DFT results

trigonal Ti3SeTe5 [#156] by r2SCAN+D3(BJ) -> ΔEf -0.91 eV atom⁻¹
RuSe2 [Pa-3] by rev-vdW-DF2 -> compression modulus 146 GPa
trigonal Hf2SnSSe5 [#156], -2% biaxial strain in the (0001) plane by PET-OMAD-S+D3(BJ) (machine-learned potential) -> strain energy per atom 7.998 meV per atom, mean in-plane stress (negative in compression) -2.884 GPa
hexagonal Y-Pd-In compound Y6PdIn2 [#189], +1.2% shear strain between [1-100] and [11-20] by DFT (r2SCAN) -> average nearest-neighbor distance 3.112 angstrom, min. Pd–1NN distance 2.884 angstrom, maximum first-shell Pd–neighbour separation r_max 2.896 angstrom